First-principles data

DFT (r2SCAN) predicts that Ti4 Zn1 in I4/mmm has a volume of 16.6 Å³/atom.